Formula  Space group  System  Theory  Remark  Result
CoAl11  P-3m1  neutral Al-on-Co antisite, 48-atom cell  HSE12s  -  density of states N(E) averaged over approximately EF ± 0.4 eV 0.370 states/eV per atom; DOS spin polarization near EF -2.45 %; largest on-site spin moment 1.718 Bohr magnetons
Zr12C6AsP2Se3  No. 189  -  SevenNet-0 (machine-learned potential)  -  volume 16.4 A^3/atom
YCuOSe  P4/nmm  -  DFT-r2SCAN  -  formation enthalpy -2.19 eV per atom
Al5N4P  No. 119  neutral native nitrogen interstitial, 50-atom cell  DFT-r2SCAN  -  density of states N(E) averaged over approximately EF ± 0.4 eV 0.057 states/eV per atom
CeAl2Ge2  No. 164  (11-20) surface plane, 8.5 Å film  DFT-PBEsol  -  computed bandgap 0.00 eV
ullmannite-type IrBiTe  -  (001) surface plane, 9.8 Å film  DFT-r2SCAN  -  CBM depth below vacuum 4.58 eV
Ti2TaSi6  No. 21  (001) surface plane, 13.1 Å film  HSE03  -  density of states N(E) averaged over approximately EF ± 0.2 eV 0.438 states/eV per atom
HfZrMoO6  No. 8  -  DFT-HSE06  doubtful: it includes the strain energy of another functional's geometry  energy of mixing ΔE_mix (reference states: Zr2MoO6 and Hf2MoO6, both in space group C2/m) 0.478 meV atom⁻¹
Tl2CO3  C2/m  (001) surface, 6.4 Å film  DFT-r2SCAN  -  CBM depth below vacuum 2.18 eV
AuBe5-type UNi5  -  nickel-site copper (16-fold site), 1 in 20  DFT-r2SCAN  doubtful: the moment doesn't fit the electron count, so bands are partly filled on this k-mesh  net magnetic moment of the simulation cell (spin only) 0.852 Bohr magnetons; largest on-site spin moment 0.885 Bohr magnetons
LaY4Ag  No. 123  (110) surface plane, 10.1 Å film  HISS+SOC  -  E_vac − EF 2.80 eV
CsRh2As2  No. 139  (100) surface plane, 8.0 Å film  DFT-r2SCAN  -  E_vac − EF 3.78 eV